1. V2IrC [R3m]: r²SCAN density of states within about 0.2 eV of the Fermi level 0.509 states/eV per atom, mean Fermi velocity 3.158 10⁵ m/s
2. SrAg2InGa [Imm2]: HSE density of states within about 0.2 eV of the Fermi level 0.369 states/eV per atom
3. Ti4CO [I41md], (110) surface, 9.9 Å film: r²SCAN density of states within about 0.2 eV of the Fermi level 0.950 states/eV per atom
4. La3Pd, (100) thin film, thickness ≈ 7 Å: HSE density of states within about 0.2 eV of the Fermi level 0.982 states/eV per atom
5. ScZr2N3, (10-10) thin film, thickness ≈ 11 Å, indexed as {211} in the underlying cubic cell: r²SCAN density of states within about 0.2 eV of the Fermi level 0.345 states/eV per atom
6. Pd8CuSi2 [Immm], (001) surface, 11.4 Å thick film: r²SCAN density of states within about 0.2 eV of the Fermi level 0.390 states/eV per atom
7. Ni2CuAl5 [R3m], (11-20) surface, 4.2 Å film: r²SCAN density of states within about 0.2 eV of the Fermi level 0.699 states/eV per atom
8. SrPd4Bi2, (001) thin film, about 11 Å thick, orientation given in the ordered crystal's axes, with tin in place of the outermost bismuth: N12 density of states within about 0.2 eV of the Fermi level 0.594 states/eV per atom
9. Ir2PdGa3 [P4/mmm]: HISS density of states within about 0.2 eV of the Fermi level 0.160 states/eV per atom
10. Zr3PdAu2Zn3 [P-62m], (10-10) surface, 6.4 Å film: GGA-PBEsol density of states within about 0.2 eV of the Fermi level 1.003 states/eV per atom
11. Mg7InSn2 [I4/mmm]: r2SCAN+D3(BJ) density of states within about 0.2 eV of the Fermi level 0.190 states/eV per atom
12. Fe3Co4, (001) thin film, thickness ≈ 10 Å, indexed as {100} in the underlying cubic cell: GGA-PBEsol density of states within about 0.2 eV of the Fermi level 0.533 states/eV per atom, spin polarisation near the Fermi level -42.05 %, largest spin moment on one atom 2.659 μB
13. Al8Si [I4/mmm], (101) surface, 14.4 Å thick film: HSE (remark: doubtful) density of states within about 0.2 eV of the Fermi level 0.398 states/eV per atom
14. Pd2NiGe4 [R-3m], (10-11) surface, 9.9 Å thick film: r2SCAN+rVV10 density of states within about 0.2 eV of the Fermi level 0.414 states/eV per atom
15. Au2GaSn2 [Cmc2_1]: MS-B86bl density of states within about 0.2 eV of the Fermi level 0.250 states/eV per atom
16. La6CSb2 [Fm-3m], (111) surface, 11.5 Å thick film: HSE density of states within about 0.2 eV of the Fermi level 0.915 states/eV per atom
17. BaPt2InSn [P2_1/m]: SCAN+rVV10 density of states within about 0.2 eV of the Fermi level 0.550 states/eV per atom
18. Ti2PtSi2 [P4/mbm], (100) surface, 9.3 Å film: WC density of states within about 0.2 eV of the Fermi level 0.840 states/eV per atom
19. Ti3Nb2Ru5 [P4/mmm], (101) surface, 9.0 Å film: HISS density of states within about 0.2 eV of the Fermi level 0.400 states/eV per atom
20. Nb7Ir6 [R-3m], (10-11) surface, 13.4 Å thick film: r2SCAN+rVV10 density of states within about 0.2 eV of the Fermi level 0.972 states/eV per atom
21. Y4Ru2Ag, (0001) film, about 8 Å thick (on the ordered crystal's own axes): TASK density of states within about 0.2 eV of the Fermi level 0.499 states/eV per atom
22. Hf3ZrRh2 [P4/mmm]: DFT-LDA density of states within about 0.2 eV of the Fermi level 0.804 states/eV per atom
23. Ti4Fe [I4/m]: OFR2 density of states within about 0.2 eV of the Fermi level 1.295 states/eV per atom
24. Sc2Ag3 [I4/mmm], (110) surface, 9.8 Å film: r²SCAN density of states within about 0.2 eV of the Fermi level 0.772 states/eV per atom
25. Fe3Ga2 [R-3m], (10-11) surface, 10.1 Å thick film: GGA-PBEsol density of states within about 0.2 eV of the Fermi level 0.776 states/eV per atom, spin polarisation near the Fermi level -34.97 %, largest spin moment on one atom 2.679 μB
26. Au3In2Bi [Cmcm], (010) surface, 11.5 Å film: GAM density of states within about 0.2 eV of the Fermi level 0.390 states/eV per atom
27. Pd3CuGa2 [Ibam], (010) surface, 13.1 Å thick film: r²SCAN density of states within about 0.2 eV of the Fermi level 0.292 states/eV per atom
28. RhPt [I4_1/amd], (110) surface, 6.8 Å thick film: HSE12s density of states within about 0.2 eV of the Fermi level 0.842 states/eV per atom
29. ScZrRu2 [Fm-3m]: r2SCAN+rVV10 density of states within about 0.2 eV of the Fermi level 0.412 states/eV per atom, mean Fermi velocity 7.016 10⁵ m/s
30. Cu5Al2 [R-3m]: r²SCAN density of states within about 0.2 eV of the Fermi level 0.265 states/eV per atom
31. Nb4N5 [I4/m], (110) surface, 4.8 Å thick film: DFT-LDA density of states within about 0.2 eV of the Fermi level 0.360 states/eV per atom
32. TiW3 [Immm]: r²SCAN density of states within about 0.2 eV of the Fermi level 0.721 states/eV per atom, mean Fermi velocity 4.495 10⁵ m/s